DFT results

[r2SCAN meta-GGA] AlTa₃(PO₄)₆ (#146): specific heat at constant volume at 298 K = 0.472 J/(g K)
[r2SCAN meta-GGA] BaNb₈O₁₄ (#55): specific heat at constant volume at 298 K = 0.404 J/(g K)
[r2SCAN meta-GGA] lithium metaantimonate (LiSbO₃) (#52): specific heat at constant volume at 298 K = 0.513 J/(g K)
[r2SCAN meta-GGA] cubic yttrium sesquioxide (#206): specific heat at constant volume at 298 K = 0.445 J/(g K)
[r2SCAN meta-GGA] Sr2ZnPN (P21/m): specific heat at constant volume at 298 K = 0.394 J/(g K)
[r2SCAN meta-GGA] zinc pyrosulfate (ZnS₂O₇) (#2): specific heat at constant volume at 298 K = 0.659 J/(g K)
[r2SCAN+rVV10] RbLuS2 (R-3m): specific heat at constant volume at 298 K = 0.289 J/(g K)
[r2SCAN+rVV10] C₂H₃O₇PU (#14): specific heat at constant volume at 298 K = 0.460 J/(g K)
[r2SCAN+rVV10] digallium trisulfide (Ga₂S₃) (#8): specific heat at constant volume at 298 K = 0.468 J/(g K)
[r2SCAN+rVV10] KSn₂Br₅ (#140): specific heat at constant volume at 298 K = 0.290 J/(g K)
[r2SCAN meta-GGA] Sr2Si2O5(OH)2·H2O (Fdd2): specific heat at constant volume at 298 K = 0.631 J/(g K)
[r2SCAN+U] SrZnMn(PO₄)₂ (#2): specific heat at constant volume at 298 K = 0.562 J/(g K)
[r2SCAN meta-GGA] Ag₅AuF₄ (#8): specific heat at constant volume at 298 K = 0.290 J/(g K)
[r2SCAN+U] MgFeF₄ (#65): specific heat at constant volume at 298 K = 0.802 J/(g K)
[r2SCAN meta-GGA] half-Heusler ZrPdSn: specific heat at constant volume at 298 K = 0.225 J/(g K)
[r2SCAN meta-GGA] Ba₂Mg₂As₂O (#12): specific heat at constant volume at 298 K = 0.327 J/(g K)
[r2SCAN+rVV10] ordered MgTe₀.₈S₀.₂ (#156): specific heat at constant volume at 298 K = 0.349 J/(g K)
[r2SCAN+U] inverse weberite MnGaF₅·2H₂O: specific heat at constant volume at 298 K = 0.864 J/(g K)
[r2SCAN meta-GGA] Zr₂RuPtSb₂ (#122): specific heat at constant volume at 298 K = 0.196 J/(g K)
[r2SCAN meta-GGA] CuCrZrS₄ (#8): specific heat at constant volume at 298 K = 0.470 J/(g K)
[r2SCAN+rVV10] ordered Ba₀.₅Sr₀.₂₅Ca₀.₂₅S (#10): specific heat at constant volume at 298 K = 0.357 J/(g K)
[r2SCAN meta-GGA] ordered Sr₀.₅Ca₀.₅FeAsF (#99): specific heat at constant volume at 298 K = 0.431 J/(g K)
[r2SCAN meta-GGA] AgRuF₆ (#148): specific heat at constant volume at 298 K = 0.514 J/(g K)
[r2SCAN meta-GGA] MgMoO₄·H₂O (#2): specific heat at constant volume at 298 K = 0.727 J/(g K)